We ran OFR2 on Hf2NbB6 in P6/mmm and found that its cell volume per atom is 9.6 Å^3/atom.